formula & space group & case & functional & remark & result \\
\hline
the gas-phase reaction Al(OEt)3 → Al(OH)(OEt)2 + C2H4 & - & - & transition-state theory on ωB97M(2)//PBE0-D3(BJ) & not checked against measurements & log10 k_uni (s⁻¹) in the high-pressure limit at 200 °C -15.6; log10 k_uni (s⁻¹) in the high-pressure limit at 300 °C -10.4; log10 k_uni (s⁻¹) in the high-pressure limit at 400 °C -6.7 \\
monoclinic ZrO2 & P21/c & interstitial H next to interstitial H, charge +1, spin 1/2, about C1 symmetry, nucleus: Zr with 7 O at 2.05 to 2.29 Å, 3.32 Å from the atom with the most spin & r²SCAN on HSE06 geometries & not checked against measurements; this charge is never the stable one & quadrupole interaction constant eQV_zz/h for zirconium-91 -21.9 MHz \\
Mo(NH3)Cl4* dissociation to Mo(NH2)Cl4* and H* on the Mo/N termination of β-Mo2N(001) & - & - & r²SCAN+rVV10//rev-vdW-DF2 & this method puts whole depositions too far uphill; may include the slab's own magnetism & reaction energy for separately adsorbed reactants and products -0.13 eV \\
w-GaN with mutually compensating cation and nitrogen vacancies (2.08% and 2.08% of the respective sublattices) & - & unstrained single-domain Ga47N47 supercell & LDA & the gap is narrow, which makes responses unsure & elastic stiffness coefficient c11 (Voigt notation) 332 GPa; elastic stiffness coefficient c12 (Voigt notation) 126 GPa; elastic stiffness coefficient c13 (Voigt notation) 92 GPa; elastic stiffness coefficient c33 (Voigt notation) 367 GPa; elastic stiffness coefficient c44 (Voigt notation) 86 GPa \\
amorphous In-Ga-Zn oxide (In:Ga:Zn = 1:1:4) & - & Zn atom (bonded to 4 O at 1.90 to 2.04 Å) (the higher in coupling of 2 such), defect-free, quenched sample 1 & HSE06 on r²SCAN geometries & such values missed their lab check; a learned potential made the glass & ⁶⁷Zn quadrupole coupling constant (C_Q) 20.3 MHz \\
gas-phase BFI fragmenting into BF and atomic iodine & - & - & B2GP-PLYP-D3(BJ)//ωB97X-D3(BJ) & not checked against measurements & bond dissociation energy at 0 K 1.33 eV \\
tetragonal P42/nmc ZrO2 with Sc and Ta substituting 3.12% and 3.12% of the cations, respectively & - & 0 GPa, Zr30ScTaO64 quasirandom supercell, single configuration & r²SCAN & the same calculation in r2SCAN+rVV10 missed its lab check; functionals disagree widely & mean strain-clamped static permittivity, electronic plus ionic 98.1; ε_min^S (static, smallest principal value) 19.0; intermediate principal value of the clamped static dielectric tensor 99.4; largest principal static dielectric constant at fixed strain 175.8 \\
O-vacancy defect with 2 added H near the interface of amorphous SiO2 on amorphous InGaZnO4, model 2 & - & 1.7 Å into the a-SiO2 from interface 1 & HSE & one site in one model; the passivant doesn't stay bonded at the defect; its depth differs with its charge & net spin moment of the cell at charge +2 0.00 μ_B \\
amorphous SiO2 with 4.1 F per nm² & - & Al atom (in CH3AlCl; bonded to C and Cl, and to 2 O of the surface) of reacted AlMe2Cl (split into CH3AlCl (on O) and CH3 (on Si)), coverage 0.69 per nm² & r²SCAN on r²SCAN+rVV10 geometries & one small patch, and a learned potential made the glass; the surface is metastable, as it has a lower form; other products may be lower & ground-state Bader charge of Al 2.38 e; q_Bader(Al) with the core hole (hole charge included) 2.61 e; adsorbate's uptake of Bader electrons in response to core ionisation (overstates the charge transfer) 0.24 \\
Rh & Fm-3m & cleavage along a (111) plane doped with Al at Rh sites, Al coverage 4.0 atoms nm⁻² or 1 per 4 primitive 1×1 cells, no net cell charge, cleavage through a 2.19 Å interlayer gap & r²SCAN & this method missed its lab check & segregation energy per Al atom from the bulk to the relaxed fracture surface (negative for an embrittler) -0.08 eV; relative change in relaxed work of separation with respect to the pure crystal -1.1 % \\
uncovered Ru(0001) vs. AlN(0001) with fractional coverages of 0.75 for NH2 and 0.25 for NH3 on the outermost Al sites & - & initial uptake of tricarbonyl(trimethylenemethane)ruthenium after the inhibitor acetic acid (100 Pa; a full layer wherever it stays), precursor supplied at 10 Pa & transition-state theory on optB88-vdW//r²SCAN+rVV10 (no better than guessing on published processes) & r2SCAN+rVV10 missed its lab check on sticking probabilities; first steps on ideal surfaces, not a film's selectivity; this approach missed its lab check on selectivity; uptake on AlN may be too low; uptake on Ru(0001) is rough & log10 of the Ru(0001)/AlN uptake rate ratio at 150 °C -9.7; log10 of the Ru(0001)/AlN uptake rate ratio at 250 °C -8.1; log10 of the Ru(0001)/AlN uptake rate ratio at 350 °C -7.0 \\
non-crystalline In–Ga–Zn oxide with [In]:[Ga]:[Zn] = 5:1:3 & - & O atom (bonded to 2 In and 2 Zn; 3.59 Å from the defect) at an O vacancy holding one H (charge +1; as H on metal; the missing O was bonded to 3 In and 1 Zn; nearest metals In at 2.0 Å, In at 2.4 Å, In at 2.5 Å, Zn at 2.9 Å and In at 3.4 Å) & r²SCAN & such values missed their lab check; a learned potential made the glass; the structure isn't a minimum in HSE06 & oxygen-17 quadrupolar coupling C_Q 2.49 MHz; quadrupolar asymmetry 0.53 \\
Ge–H bond cleavage in GeH3-H by OH⁻ in aqueous solution & - & 3 added explicit waters, c(etchant) = 1 mol/L, along the associative path & ωB97M-V/SMD//B3LYP-D4 & this method missed its lab check; no saddle was found, so a constrained structure stands in for it & G(TS2) − G(separated reactants) for the Ge–H bond-breaking step at 25 °C 117.3 kJ/mol \\
non-crystalline In–Ga–Zn oxide with [In]:[Ga]:[Zn] = 1:3:2 & - & O atom (bonded to 2 In and 1 Ga at 1.84 to 2.19 Å), non-defective cell, melt-quench realization 4 & r²SCAN & such values missed their lab check; a learned potential made the glass & oxygen-17 quadrupolar coupling C_Q 5.01 MHz; quadrupolar asymmetry 0.43 \\
bare copper(111) & - & reaction IiPr → C9H15N2* + H* (by C-H scission; IiPr = 1,3-diisopropylimidazol-2-ylidene), A = 1.48 nm², P = 10 Pa & transition-state theory on r²SCAN+rVV10 & this method missed its lab check on sticking probabilities; assumes that the H is carried off & base-10 logarithm of the per-site net rate in s⁻¹ at 150 °C, assuming no competing reactions -1.8; base-10 logarithm of the per-site net rate in s⁻¹ at 250 °C, assuming no competing reactions 0.9; base-10 logarithm of the per-site net rate in s⁻¹ at 350 °C, assuming no competing reactions 2.8; base-10 logarithm of the per-site net rate in s⁻¹ at 450 °C, assuming no competing reactions 3.9 \\
gaseous SbF & - & name: antimony monofluoride & ωB97M-V//ωB97X-D3(BJ) & - & cation relaxation energy (E_relaxed − E_neutral geometry) -0.07 eV; energy of the relaxed anion relative to the anion at the neutral geometry -0.07 eV \\
*CCHCHCHC → *CHCHC + *CHC on the Si-terminated (10-12) facet of TaSi2 & - & - & rev-vdW-DF2 & the surface itself rearranges & d(C–C) at the saddle point for the bond being cleaved 2.08 angstrom; abs(ν_imag) at the TS, rigid slab 294 cm^-1; total net Bader charge of the adsorbed species in the TS geometry -3.95 e; ZPE correction to the forward barrier -0.08 eV \\
rocksalt MgO & - & oxygen divacancy (V(O)–V(O)), charge +1, spin 1/2, about D2h symmetry, nucleus: O with 6 Mg at 2.05 to 2.12 Å, 2.09 Å from the atom with the most spin, mean of 4 alike & r²SCAN on HSE06 geometries & - & ¹⁷O C_Q -0.41 MHz; spin density integrated over the atom's Voronoi cell 0.011 electrons \\
RhSi & P213 & [010](001) slip, d = 1.43 Å between the atomic planes on either side of the cut & LDA on r²SCAN geometries & not checked against measurements & γ_us (normal relaxation only) 1159 mJ/m² \\
Mo(C6H6)2 adsorbed on an amorphous Si2N2O surface terminated with 1.7 NH2, 3.4 OH and 3.4 NH groups per nm² & - & molecularly adsorbed at 0.85 per nm² & rev-vdW-DF2//r²SCAN+rVV10 & not checked against measurements; one small patch, and a learned potential made the glass; the surface is metastable, as it has a lower form & binding energy to the surface (negative if bound) -0.67 eV \\
reaction [Ir(OH)2(H2O)4]⁺(aq) ⇌ [Ir(OH)3(H2O)3](aq) + H⁺(aq) & - & - & ωB97M-V/SMD//B3LYP-D4 with 12 explicit outer waters & this method missed its lab check; the method's mean absolute error on like measurements is 1.6 log units & acid dissociation exponent at 25 °C 5.4; standard Gibbs free energy of reaction at 25 °C 30.6 kJ/mol \\
dissociation of adsorbed CH2NH into adsorbed CHNH and H on the Al/Co-terminated CoAl(110) surface & - & - & rev-vdW-DF2 & - & stretched C-H bond length in the TS geometry (bond breaking) 1.53 angstrom; abs(ν_imag) at the TS, rigid slab 664 cm^-1; total net Bader charge of the adsorbed species in the TS geometry -1.01 e; ZPE correction to the forward barrier -0.09 eV \\
clean (110) surface of tungsten & - & surface W atom (bonded to 10 W, and to Cl of the adsorbate; level with the adsorbate-free surface's top heavy atom) beside intact adsorbed MoO2Cl2, surface concentration Γ = 0.88 nm⁻² & r²SCAN ΔSCF on r²SCAN+rVV10 geometries & its lab check passed, but had no case like this; partly dissociated, with a bond stretched by over 18%; at best metastable, as a reacted form is lower & W 4f7/2 core-level binding energy relative to E_F (calibrated against one experimental peak) 31.28 eV; W 4f7/2 BE shift from the substrate signal -0.11 eV; W 4f7/2 CLS in the initial-state approximation, relative to the substrate peak 0.06 eV; relaxation contribution to the W 4f7/2 chemical shift with respect to the substrate peak -0.17 eV \\
CHCHCHCCH* → CHCHCHC* + CH* on Co/Si-terminated CoSi(100) & - & - & rev-vdW-DF2 & - & d(C–C) at the saddle point for the bond being cleaved 2.10 angstrom; abs(ν_imag) at the TS, rigid slab 248 cm^-1; total net Bader charge of the adsorbed species in the TS geometry -2.52 e; ZPE correction to the forward barrier -0.08 eV \\